Relaxed structures from a DFT study of P substituting for Si at the coincidence interface of Pnma NiSi(010) with Ta-terminated WC-type TaN(0001)

They can include metastable forms and reference structures, such as a clean host or a free molecule. Learned potentials proposed many of the starting structures, and made any amorphous part.

A periodic cell (N57Ni72PSi71Ta76), relaxed in r2SCAN with the first 58 atoms held:
277
Lattice="5.1101 5.5699 0 -15.3303 11.1397 0 -0.7997 1.3897 23.2833" pbc="T T T"
Ni -5.706 10.782 0.133
Si 3.203 4.311 0.188
Ni 1.537 6.147 0.25
Si -11.714 9.911 0.244
Ni -13.407 11.469 0.21
Si -9.02 13.521 0.212
Ni -1.057 0.913 0.331
Si 0.641 2.353 0.281
Si -1.726 4.547 0.31
Si -9.802 7.371 0.289
Si -7.123 8.72 0.261
Ni -8.191 11.133 0.304
Ni -10.764 12.067 0.304
Ni -5.947 6.6 0.428
Ni -0.877 6.773 0.406
Si -4.217 8.342 0.368
Si -1.801 9.191 0.352
Ni -3.2 11.145 0.428
Ni -3.438 6.082 0.469
Si 0.846 8.458 0.471
N -1.903 2.437 19.924
N 2.139 5.364 19.903
N 0.242 7.666 19.917
N -12.416 11.509 19.925
N -9.488 11.824 19.906
N -6.497 12.125 19.926
N -14.309 13.854 19.919
N -11.359 14.149 19.904
N -8.415 14.457 19.9
N -10.294 16.795 19.917
N -3.801 4.75 19.964
N -0.84 5.051 19.951
N -5.695 7.109 19.98
N -2.747 7.384 19.996
N -10.554 9.184 19.959
N -7.588 9.476 19.951
N -4.634 9.766 19.971
N -1.7 10.045 20.001
N -3.565 12.411 19.983
Ta 1.862 7.042 21.324
Ta -7.904 11.197 21.326
Ta -9.766 13.466 21.331
Ta -0.34 1.745 21.382
Ta 0.819 4.392 21.363
Ta -4.139 6.348 21.449
Ta -1.116 6.737 21.421
Ta -5.986 8.781 21.414
Ta -0.087 9.301 21.376
Ta -4.951 11.445 21.409
Ta -12.706 13.131 21.354
Ta -6.839 13.784 21.362
Ta -11.604 15.769 21.408
Ta -8.736 16.132 21.385
Ta -2.147 4.115 21.474
Ta -7.13 6.185 21.466
Ta -8.928 8.512 21.467
Ta -3.072 9.076 21.471
Ta -10.824 10.837 21.452
Ni -10.797 14.221 1.748
Si -7.137 12.464 1.821
Si -12.5 12.708 1.831
Si -9.951 16.372 1.754
Ni -0.774 3.145 1.948
Ni 1.783 3.712 1.896
Si 0.145 5.339 1.931
Si -9.836 10.754 1.924
Ni -8.212 14.823 1.865
Si 2.622 7.214 1.952
Ni -10.758 8.621 1.975
Ni -3.248 3.897 2.142
Si -4.977 5.386 2.107
Si -7.445 6.96 2.132
Ni -5.744 8.611 2.129
Si -2.352 7.157 2.158
Ni -0.652 8.702 2.223
Ni -8.211 9.209 2.205
Si -4.836 10.797 2.189
Ni -3.183 9.306 2.262
Ni -0.755 0.937 3.457
Si 0.936 2.436 3.549
Si 3.492 4.311 3.454
Ni -13.483 11.395 3.512
Ni -10.894 12.097 3.498
Si -9.205 13.598 3.507
Ni 1.801 5.864 3.616
Si -11.774 9.896 3.582
Ni -8.334 11.415 3.643
Si -1.59 4.41 3.701
Si -9.276 7.991 3.74
Ni -3.307 5.884 3.807
Ni -0.729 6.569 3.752
Si 0.96 8.08 3.779
Si -6.674 9.856 3.816
Ni -5.832 12.067 3.773
Ni -5.858 6.54 3.893
Si -4.203 8.061 3.867
Si -1.586 9.933 3.874
Ni -3.297 11.394 3.875
Si -9.996 16.385 5.137
Ni -0.606 3.075 5.242
Ni 1.94 3.726 5.217
Si 2.828 7.133 5.237
Si -9.999 10.832 5.238
Si -12.521 12.68 5.164
Ni -10.852 14.204 5.153
Ni -8.303 14.878 5.221
Si 0.28 5.264 5.335
Ni -10.875 8.637 5.349
Si -7.454 12.7 5.326
Ni -3.157 3.76 5.416
Ni -8.331 9.297 5.384
Si -4.866 5.248 5.502
Si -7.461 7.129 5.525
Si -2.306 7.141 5.453
Ni -0.615 8.645 5.49
Ni -3.204 9.301 5.53
Si -4.919 10.803 5.496
Ni -5.767 8.631 5.58
Ni -0.687 0.96 6.817
Ni -13.497 11.429 6.833
Si 0.956 2.504 6.928
Ni 1.925 5.859 6.931
Ni -10.972 12.107 6.898
Si -9.307 13.646 6.887
Si -11.787 15.422 6.881
Si -1.47 4.365 6.982
Ni -0.621 6.542 7.043
Si -11.812 9.909 6.972
Ni -8.47 11.428 6.956
Ni -3.216 5.824 7.104
Si -9.34 8.043 7.096
Si 1.062 8.05 7.108
Ni -3.297 11.378 7.148
Ni -5.919 12.108 7.105
Ni -5.829 6.493 7.181
Si -4.122 8.011 7.22
Si -6.832 9.896 7.18
Si -1.588 9.865 7.219
Si -10.017 16.437 8.444
Ni -8.33 14.934 8.54
Ni 1.996 3.708 8.568
Si 3.008 7.067 8.599
Si -10.028 10.886 8.617
Si -12.553 12.646 8.553
Si -7.651 12.729 8.637
Ni -10.841 14.2 8.6
Ni -0.488 3.244 8.659
Ni -3.005 3.747 8.694
Si 0.499 5.396 8.737
Si -2.185 7.006 8.737
Si -4.913 10.868 8.727
Si -4.805 5.211 8.807
Si -7.486 7.081 8.83
Ni -11.012 8.637 8.775
Ni -5.774 8.595 8.754
Ni -0.496 8.579 8.804
Ni -8.393 9.194 8.787
Ni -3.193 9.274 8.896
Ni -13.663 11.48 10.169
Ni -3.218 5.64 10.426
Ni 2.283 5.606 10.415
Ni -5.85 6.513 10.441
Ni -11.141 12.133 10.362
Si 0.854 2.583 10.472
Si -1.133 4.719 10.516
Si -9.848 7.621 10.531
Si -12.078 9.926 10.518
Si -12.079 14.566 10.498
Si -9.493 14.75 10.494
Ni -1.748 2.472 10.643
Si 4.493 6.013 10.592
Ni 0.118 6.678 10.583
Si -4.235 7.953 10.579
Si -1.476 9.985 10.611
Ni -3.223 11.502 10.56
Ni -6.561 11.913 10.551
Si 1.154 8.762 10.66
P -7.338 9.718 10.736
Ni -9.767 9.92 10.706
Ni -5.092 9.972 10.731
Si -8.879 12.244 10.651
Ni -2.036 7.843 10.781
Ta 0.714 4.404 12.649
Ta -12.742 13.179 12.637
Ta 1.789 6.992 12.7
Ta -13.8 10.53 12.695
Ta -9.768 13.501 12.735
Ta -6.72 13.803 12.665
Ta -11.657 15.837 12.736
Ta -0.358 1.764 12.792
Ta -2.313 4.084 12.761
Ta -7.038 6.109 12.782
Ta -4.105 6.426 12.773
Ta -1.196 6.634 12.781
Ta -8.827 8.508 12.76
Ta -5.975 8.748 12.755
Ta -3.08 9.155 12.75
Ta -0.129 9.329 12.773
Ta -10.817 10.913 12.766
Ta -7.857 11.18 12.786
Ta -4.91 11.473 12.77
N -1.954 2.412 14.193
N 1.015 2.731 14.174
N -3.862 4.763 14.232
N -0.886 5.034 14.205
N 2.082 5.357 14.16
N -8.646 6.833 14.229
N -5.695 7.107 14.237
N -2.773 7.416 14.214
N 0.182 7.669 14.197
N -10.514 9.187 14.176
N -7.548 9.477 14.225
N -4.649 9.771 14.218
N -1.701 10.049 14.24
N -12.431 11.514 14.167
N -9.449 11.824 14.213
N -6.486 12.129 14.205
N -11.376 14.155 14.163
N -8.367 14.461 14.164
N -10.28 16.794 14.19
Ta -0.335 1.741 15.62
Ta -2.228 4.075 15.635
Ta 0.738 4.375 15.593
Ta -1.154 6.714 15.641
Ta 1.809 7.012 15.608
Ta -8.928 8.497 15.639
Ta -0.078 9.352 15.648
Ta -10.816 10.84 15.62
Ta -7.85 11.14 15.636
Ta -4.897 11.428 15.646
Ta -12.707 13.178 15.589
Ta -9.741 13.48 15.608
Ta -6.774 13.78 15.602
Ta -11.633 15.812 15.605
Ta -8.668 16.114 15.602
Ta -7.058 6.143 15.665
Ta -4.106 6.427 15.658
Ta -5.977 8.784 15.653
Ta -3.032 9.069 15.655
N 2.091 5.352 17.043
N -12.429 11.519 17.046
N -14.31 13.864 17.045
N -11.357 14.155 17.038
N -8.391 14.457 17.043
N -10.277 16.789 17.049
N -1.943 2.425 17.061
N -3.831 4.763 17.093
N -0.869 5.056 17.073
N -5.707 7.115 17.106
N -2.757 7.405 17.101
N 0.203 7.696 17.075
N -10.544 9.18 17.065
N -7.584 9.469 17.083
N -4.629 9.759 17.097
N -1.679 10.044 17.107
N -9.47 11.815 17.057
N -6.505 12.118 17.068
N -3.551 12.405 17.097
Ta -0.328 1.745 18.496
Ta -2.209 4.083 18.532
Ta 0.751 4.379 18.496
Ta -1.139 6.716 18.53
Ta 1.829 7.016 18.489
Ta -8.935 8.497 18.539
Ta -5.979 8.779 18.542
Ta -0.063 9.354 18.531
Ta -10.823 10.834 18.515
Ta -7.861 11.133 18.501
Ta -4.901 11.425 18.534
Ta -12.704 13.177 18.484
Ta -9.749 13.477 18.479
Ta -6.784 13.777 18.503
Ta -11.627 15.815 18.492
Ta -8.668 16.112 18.494
Ta -7.057 6.139 18.56
Ta -4.097 6.424 18.554
Ta -3.021 9.065 18.56

A periodic cell (N57Ni72PSi71Ta76), relaxed in r2SCAN with the first 58 atoms held:
277
Lattice="5.1101 5.5699 0 -15.3303 11.1397 0 -0.7997 1.3897 23.2833" pbc="T T T"
Ni -5.706 10.782 0.133
Si 3.203 4.311 0.188
Ni 1.537 6.147 0.25
Si -11.714 9.911 0.244
Ni -13.407 11.469 0.21
Si -9.02 13.521 0.212
Ni -1.057 0.913 0.331
Si 0.641 2.353 0.281
Si -1.726 4.547 0.31
Si -9.802 7.371 0.289
Si -7.123 8.72 0.261
Ni -8.191 11.133 0.304
Ni -10.764 12.067 0.304
Ni -5.947 6.6 0.428
Ni -0.877 6.773 0.406
Si -4.217 8.342 0.368
Si -1.801 9.191 0.352
Ni -3.2 11.145 0.428
Ni -3.438 6.082 0.469
Si 0.846 8.458 0.471
N -1.903 2.437 19.924
N 2.139 5.364 19.903
N 0.242 7.666 19.917
N -12.416 11.509 19.925
N -9.488 11.824 19.906
N -6.497 12.125 19.926
N -14.309 13.854 19.919
N -11.359 14.149 19.904
N -8.415 14.457 19.9
N -10.294 16.795 19.917
N -3.801 4.75 19.964
N -0.84 5.051 19.951
N -5.695 7.109 19.98
N -2.747 7.384 19.996
N -10.554 9.184 19.959
N -7.588 9.476 19.951
N -4.634 9.766 19.971
N -1.7 10.045 20.001
N -3.565 12.411 19.983
Ta 1.862 7.042 21.324
Ta -7.904 11.197 21.326
Ta -9.766 13.466 21.331
Ta -0.34 1.745 21.382
Ta 0.819 4.392 21.363
Ta -4.139 6.348 21.449
Ta -1.116 6.737 21.421
Ta -5.986 8.781 21.414
Ta -0.087 9.301 21.376
Ta -4.951 11.445 21.409
Ta -12.706 13.131 21.354
Ta -6.839 13.784 21.362
Ta -11.604 15.769 21.408
Ta -8.736 16.132 21.385
Ta -2.147 4.115 21.474
Ta -7.13 6.185 21.466
Ta -8.928 8.512 21.467
Ta -3.072 9.076 21.471
Ta -10.824 10.837 21.452
Ni -10.803 14.224 1.749
Si -7.135 12.46 1.815
Si -12.506 12.713 1.829
Si -9.957 16.377 1.757
Ni -0.78 3.148 1.948
Ni 1.776 3.717 1.897
Si 0.139 5.346 1.937
Si -9.845 10.752 1.921
Ni -8.219 14.826 1.862
Si 2.617 7.214 1.955
Ni -10.767 8.62 1.973
Ni -3.253 3.898 2.145
Si -4.982 5.384 2.107
Si -7.453 6.955 2.13
Ni -5.752 8.601 2.131
Si -2.355 7.152 2.162
Ni -0.657 8.7 2.225
Ni -8.224 9.202 2.199
Si -4.846 10.787 2.188
Ni -3.189 9.3 2.261
Ni -0.764 0.945 3.463
Si 3.481 4.319 3.455
Ni -13.494 11.403 3.509
Ni -10.905 12.1 3.494
Si -9.216 13.6 3.502
Si 0.922 2.447 3.553
Ni 1.79 5.87 3.625
Si -11.787 9.904 3.572
Ni -8.347 11.412 3.634
Si -1.6 4.41 3.708
Si -9.288 7.981 3.735
Ni -3.318 5.883 3.813
Ni -0.74 6.571 3.763
Si 0.948 8.084 3.785
Si -6.692 9.849 3.809
Ni -5.846 12.059 3.77
Ni -5.87 6.534 3.89
Si -4.211 8.056 3.866
Si -1.598 9.926 3.879
Ni -3.31 11.384 3.867
Si -10.004 16.392 5.137
Ni 1.928 3.735 5.221
Si 2.813 7.145 5.245
Si -10.014 10.829 5.229
Si -12.534 12.69 5.159
Ni -10.863 14.211 5.152
Ni -8.316 14.881 5.215
Ni -0.62 3.086 5.26
Ni -10.898 8.635 5.33
Si -7.475 12.7 5.313
Ni -3.174 3.767 5.423
Si 0.263 5.269 5.35
Ni -8.351 9.289 5.38
Si -4.886 5.255 5.515
Si -7.481 7.112 5.52
Si -2.323 7.137 5.469
Ni -0.632 8.648 5.504
Ni -3.224 9.293 5.537
Si -4.936 10.79 5.49
Ni -5.79 8.622 5.567
Ni -0.692 0.971 6.815
Ni -13.504 11.438 6.828
Si 0.95 2.512 6.934
Ni 1.917 5.865 6.934
Ni -8.488 11.429 6.944
Ni -10.985 12.112 6.886
Si -9.318 13.65 6.881
Si -11.795 15.43 6.882
Si -1.508 4.367 7.011
Si -9.382 8.007 7.05
Si -11.823 9.911 6.96
Ni -3.244 5.822 7.122
Ni -0.637 6.549 7.056
Si 1.054 8.064 7.129
Ni -5.954 12.093 7.091
Ni -5.865 6.511 7.194
Si -4.168 8.024 7.238
Si -6.85 9.888 7.168
Si -1.619 9.872 7.223
Ni -3.336 11.37 7.154
Si -10.022 16.448 8.443
Ni -8.337 14.947 8.531
Ni 1.993 3.706 8.573
Si 3.019 7.059 8.6
Si -10.046 10.902 8.61
Si -12.55 12.645 8.554
Si -7.66 12.74 8.625
Ni -10.843 14.209 8.594
Ni -0.502 3.254 8.674
Si 0.495 5.393 8.734
Si -2.218 7.032 8.732
Ni -8.474 9.199 8.691
Ni -3.052 3.742 8.783
Si -4.84 5.236 8.815
Si -7.537 7.097 8.836
Ni -11.034 8.649 8.777
Ni -5.856 8.624 8.817
Ni -0.531 8.6 8.793
Si -4.975 10.884 8.754
Ni -3.243 9.288 8.899
Ni -13.663 11.485 10.171
Ni 2.286 5.583 10.419
Ni -3.233 5.674 10.431
Ni -11.113 12.148 10.359
Si 0.858 2.589 10.474
Si -1.137 4.762 10.517
Ni -5.864 6.523 10.454
Si -9.79 7.684 10.503
Si -12.061 9.948 10.517
Ni -6.5 11.971 10.512
Si -12.066 14.551 10.502
Si -9.485 14.731 10.489
Si 4.49 6.013 10.59
Ni 0.139 6.697 10.574
Si -4.244 7.959 10.593
Si -7.323 9.706 10.613
Si -1.542 10.008 10.584
Ni -3.231 11.536 10.593
Si -8.821 12.179 10.644
Ni -1.76 2.483 10.661
P 1.185 8.66 10.73
Ni -9.725 9.952 10.699
Ni -2.035 7.859 10.783
Ni -5.058 9.982 10.759
Ta -12.729 13.17 12.636
Ta 0.725 4.402 12.651
Ta 1.805 6.983 12.71
Ta -0.093 9.341 12.727
Ta -13.788 10.522 12.693
Ta -9.749 13.479 12.727
Ta -6.709 13.803 12.662
Ta -11.646 15.829 12.734
Ta -0.345 1.757 12.79
Ta -2.298 4.083 12.761
Ta -7.021 6.113 12.79
Ta -4.099 6.435 12.782
Ta -1.194 6.633 12.778
Ta -8.816 8.506 12.771
Ta -5.961 8.751 12.77
Ta -3.063 9.162 12.754
Ta -10.801 10.906 12.768
Ta -7.833 11.162 12.782
Ta -4.903 11.482 12.773
N -1.941 2.409 14.195
N 1.024 2.728 14.172
N -3.852 4.762 14.23
N -0.878 5.032 14.202
N 2.091 5.351 14.161
N -8.633 6.831 14.236
N -5.684 7.109 14.248
N -2.759 7.419 14.216
N 0.194 7.677 14.185
N -10.506 9.186 14.18
N -7.535 9.473 14.236
N -4.638 9.775 14.222
N -1.684 10.047 14.238
N -12.422 11.509 14.165
N -9.436 11.818 14.213
N -6.476 12.128 14.204
N -11.363 14.149 14.159
N -8.359 14.455 14.162
N -10.27 16.788 14.188
Ta -0.327 1.738 15.619
Ta -2.22 4.074 15.634
Ta 0.746 4.373 15.592
Ta -1.145 6.715 15.637
Ta 1.816 7.011 15.607
Ta -8.919 8.495 15.644
Ta -0.069 9.352 15.64
Ta -10.808 10.838 15.621
Ta -7.841 11.139 15.636
Ta -4.889 11.428 15.649
Ta -12.699 13.175 15.587
Ta -9.733 13.477 15.605
Ta -6.767 13.778 15.602
Ta -11.625 15.809 15.603
Ta -8.66 16.11 15.599
Ta -7.049 6.142 15.669
Ta -4.097 6.427 15.66
Ta -5.968 8.784 15.659
Ta -3.022 9.069 15.655
N 2.096 5.351 17.042
N -12.424 11.517 17.046
N -14.305 13.862 17.044
N -11.351 14.153 17.037
N -8.386 14.455 17.042
N -10.272 16.787 17.049
N -1.937 2.424 17.061
N -3.825 4.761 17.091
N -0.863 5.056 17.071
N -5.7 7.114 17.11
N -2.749 7.405 17.102
N 0.209 7.696 17.071
N -10.539 9.18 17.066
N -7.578 9.47 17.087
N -4.621 9.759 17.1
N -1.671 10.043 17.107
N -9.465 11.814 17.058
N -6.499 12.117 17.069
N -3.544 12.404 17.101
Ta -0.325 1.744 18.495
Ta -2.206 4.083 18.531
Ta 0.754 4.378 18.495
Ta -1.135 6.716 18.529
Ta 1.832 7.016 18.488
Ta -8.932 8.496 18.54
Ta -5.975 8.779 18.543
Ta -0.059 9.353 18.529
Ta -10.82 10.834 18.515
Ta -7.858 11.132 18.502
Ta -4.898 11.425 18.535
Ta -12.702 13.176 18.483
Ta -9.746 13.476 18.479
Ta -6.782 13.776 18.503
Ta -11.624 15.814 18.491
Ta -8.666 16.111 18.493
Ta -7.053 6.138 18.561
Ta -4.093 6.423 18.554
Ta -3.018 9.065 18.56

A periodic cell (N57Ni72PSi71Ta76), relaxed in r2SCAN with the first 58 atoms held:
277
Lattice="5.1101 5.5699 0 -15.3303 11.1397 0 -0.7997 1.3897 23.2833" pbc="T T T"
Ni -5.706 10.782 0.133
Si 3.203 4.311 0.188
Ni 1.537 6.147 0.25
Si -11.714 9.911 0.244
Ni -13.407 11.469 0.21
Si -9.02 13.521 0.212
Ni -1.057 0.913 0.331
Si 0.641 2.353 0.281
Si -1.726 4.547 0.31
Si -9.802 7.371 0.289
Si -7.123 8.72 0.261
Ni -8.191 11.133 0.304
Ni -10.764 12.067 0.304
Ni -5.947 6.6 0.428
Ni -0.877 6.773 0.406
Si -4.217 8.342 0.368
Si -1.801 9.191 0.352
Ni -3.2 11.145 0.428
Ni -3.438 6.082 0.469
Si 0.846 8.458 0.471
N -1.903 2.437 19.924
N 2.139 5.364 19.903
N 0.242 7.666 19.917
N -12.416 11.509 19.925
N -9.488 11.824 19.906
N -6.497 12.125 19.926
N -14.309 13.854 19.919
N -11.359 14.149 19.904
N -8.415 14.457 19.9
N -10.294 16.795 19.917
N -3.801 4.75 19.964
N -0.84 5.051 19.951
N -5.695 7.109 19.98
N -2.747 7.384 19.996
N -10.554 9.184 19.959
N -7.588 9.476 19.951
N -4.634 9.766 19.971
N -1.7 10.045 20.001
N -3.565 12.411 19.983
Ta 1.862 7.042 21.324
Ta -7.904 11.197 21.326
Ta -9.766 13.466 21.331
Ta -0.34 1.745 21.382
Ta 0.819 4.392 21.363
Ta -4.139 6.348 21.449
Ta -1.116 6.737 21.421
Ta -5.986 8.781 21.414
Ta -0.087 9.301 21.376
Ta -4.951 11.445 21.409
Ta -12.706 13.131 21.354
Ta -6.839 13.784 21.362
Ta -11.604 15.769 21.408
Ta -8.736 16.132 21.385
Ta -2.147 4.115 21.474
Ta -7.13 6.185 21.466
Ta -8.928 8.512 21.467
Ta -3.072 9.076 21.471
Ta -10.824 10.837 21.452
Ni -10.8 14.224 1.746
Si -7.129 12.457 1.815
Si -12.504 12.713 1.828
Si -9.955 16.375 1.754
Ni -0.777 3.149 1.949
Ni 1.778 3.718 1.895
Si 0.141 5.345 1.934
Si -9.84 10.754 1.921
Ni -8.217 14.826 1.86
Si 2.619 7.217 1.953
Ni -10.763 8.621 1.974
Ni -3.252 3.901 2.146
Si -4.978 5.389 2.109
Si -7.448 6.958 2.128
Ni -5.747 8.605 2.131
Si -2.357 7.154 2.162
Ni -0.655 8.704 2.226
Ni -8.216 9.206 2.202
Si -4.843 10.79 2.187
Ni -3.187 9.302 2.259
Ni -0.759 0.943 3.457
Si 0.931 2.444 3.55
Si 3.486 4.318 3.452
Ni -13.492 11.403 3.509
Ni -10.901 12.102 3.492
Si -9.212 13.601 3.501
Ni 1.796 5.871 3.62
Si -11.786 9.908 3.567
Ni -8.34 11.412 3.636
Si -1.597 4.415 3.705
Si -9.28 7.982 3.734
Ni -3.315 5.889 3.821
Ni -0.734 6.574 3.757
Si 0.954 8.086 3.784
Si -6.681 9.852 3.813
Ni -5.838 12.06 3.775
Ni -5.864 6.539 3.891
Si -4.205 8.066 3.873
Si -1.594 9.933 3.876
Ni -3.305 11.386 3.863
Ni -10.857 14.209 5.15
Si -10.001 16.392 5.137
Ni -0.61 3.082 5.245
Ni 1.937 3.733 5.218
Si 2.823 7.141 5.24
Si -10.012 10.832 5.227
Si -12.527 12.686 5.162
Ni -8.312 14.883 5.214
Si 0.275 5.269 5.34
Ni -10.897 8.639 5.318
Si -7.472 12.704 5.31
Ni -3.17 3.769 5.423
Ni -8.344 9.29 5.38
Si -4.889 5.263 5.522
Si -7.475 7.108 5.52
Si -2.312 7.145 5.465
Ni -0.625 8.653 5.498
Si -4.91 10.804 5.505
Ni -5.779 8.623 5.57
Ni -3.212 9.307 5.553
Ni -0.688 0.967 6.817
Ni -13.497 11.435 6.831
Si 0.954 2.51 6.93
Ni 1.923 5.863 6.933
Ni -8.483 11.431 6.939
Ni -10.976 12.105 6.894
Si -9.314 13.651 6.882
Si -11.788 15.428 6.88
Si -1.475 4.372 6.985
Si -9.402 8.032 7.03
Si -11.815 9.905 6.964
Ni -3.23 5.825 7.108
Ni -0.626 6.547 7.05
Si 1.061 8.052 7.111
Ni -5.943 12.098 7.095
Ni -5.867 6.505 7.225
Si -4.155 8.021 7.238
Si -1.601 9.848 7.24
Si -6.838 9.906 7.15
Ni -3.298 11.395 7.218
Si -10.016 16.442 8.442
Ni -8.329 14.941 8.531
Ni 1.996 3.711 8.57
Si 3.012 7.066 8.603
Si -10.024 10.879 8.607
Si -12.547 12.648 8.554
Si -7.658 12.735 8.627
Ni -10.84 14.207 8.595
Ni -0.489 3.253 8.663
Ni -3.002 3.746 8.7
Si 0.501 5.402 8.744
Si -2.213 7.034 8.726
Ni -8.444 9.155 8.696
Si -4.995 10.854 8.745
Si -4.801 5.191 8.812
P -7.494 7.125 8.829
Ni -11.018 8.633 8.78
Ni -5.867 8.622 8.803
Ni -0.49 8.566 8.812
Ni -3.224 9.274 8.904
Ni -13.652 11.477 10.167
Ni 2.287 5.608 10.417
Ni -3.22 5.651 10.423
Ni -5.879 6.544 10.394
Ni -11.112 12.136 10.354
Si 0.86 2.578 10.469
Si -1.138 4.722 10.517
Si -12.056 9.933 10.515
Ni -3.197 11.536 10.49
Ni -6.521 11.957 10.524
Si -12.073 14.565 10.498
Si -9.481 14.726 10.486
Ni -1.744 2.47 10.645
Si 4.501 6.005 10.591
Ni 0.122 6.679 10.595
Si -9.826 7.657 10.555
Si -4.24 7.956 10.601
Si -7.318 9.716 10.631
Si -1.456 9.989 10.622
Si -8.831 12.17 10.646
Si 1.153 8.766 10.666
Ni -9.719 9.93 10.693
Ni -2.036 7.846 10.781
Ni -5.043 9.985 10.753
Ta 0.719 4.4 12.649
Ta -12.733 13.172 12.632
Ta 1.794 6.988 12.701
Ta -13.795 10.524 12.688
Ta -9.754 13.479 12.726
Ta -6.713 13.803 12.666
Ta -11.651 15.832 12.734
Ta -0.352 1.761 12.79
Ta -2.309 4.08 12.762
Ta -7.035 6.115 12.776
Ta -4.109 6.422 12.772
Ta -1.196 6.629 12.78
Ta -8.818 8.517 12.778
Ta -5.964 8.752 12.77
Ta -3.073 9.155 12.753
Ta -0.127 9.323 12.78
Ta -10.804 10.906 12.765
Ta -7.838 11.166 12.79
Ta -4.898 11.482 12.764
N -1.949 2.408 14.193
N 1.02 2.728 14.171
N -3.86 4.759 14.234
N -0.883 5.031 14.205
N 2.087 5.353 14.159
N -8.636 6.833 14.233
N -5.691 7.105 14.241
N -2.772 7.414 14.212
N 0.185 7.663 14.198
N -10.508 9.187 14.18
N -7.536 9.475 14.24
N -4.642 9.772 14.221
N -1.697 10.05 14.24
N -12.425 11.509 14.161
N -9.44 11.819 14.213
N -6.475 12.127 14.205
N -11.367 14.15 14.156
N -8.362 14.456 14.16
N -10.274 16.789 14.187
Ta -0.331 1.738 15.618
Ta -2.225 4.072 15.635
Ta 0.742 4.372 15.592
Ta -1.151 6.711 15.641
Ta 1.813 7.008 15.608
Ta -8.922 8.496 15.645
Ta -0.074 9.349 15.649
Ta -10.811 10.838 15.62
Ta -7.843 11.139 15.638
Ta -4.89 11.428 15.648
Ta -12.702 13.175 15.586
Ta -9.735 13.478 15.605
Ta -6.769 13.778 15.602
Ta -11.628 15.809 15.602
Ta -8.663 16.111 15.598
Ta -7.053 6.141 15.666
Ta -4.103 6.425 15.658
Ta -5.971 8.783 15.658
Ta -3.028 9.068 15.656
N 2.094 5.35 17.042
N -12.426 11.517 17.045
N -14.307 13.861 17.043
N -11.353 14.153 17.036
N -8.388 14.456 17.041
N -10.274 16.787 17.048
N -1.939 2.423 17.061
N -3.828 4.761 17.093
N -0.866 5.054 17.072
N -5.704 7.113 17.108
N -2.754 7.404 17.102
N 0.206 7.694 17.075
N -10.541 9.18 17.066
N -7.579 9.47 17.087
N -4.624 9.759 17.099
N -1.676 10.043 17.108
N -9.466 11.815 17.058
N -6.5 12.118 17.069
N -3.546 12.403 17.1
Ta -0.326 1.744 18.495
Ta -2.207 4.082 18.532
Ta 0.753 4.377 18.495
Ta -1.137 6.715 18.53
Ta 1.83 7.015 18.488
Ta -8.934 8.496 18.54
Ta -5.977 8.779 18.543
Ta -0.061 9.353 18.531
Ta -10.821 10.834 18.515
Ta -7.859 11.133 18.502
Ta -4.899 11.425 18.535
Ta -12.703 13.176 18.483
Ta -9.747 13.476 18.478
Ta -6.783 13.777 18.503
Ta -11.625 15.814 18.491
Ta -8.667 16.111 18.493
Ta -7.055 6.138 18.561
Ta -4.095 6.423 18.554
Ta -3.02 9.064 18.56
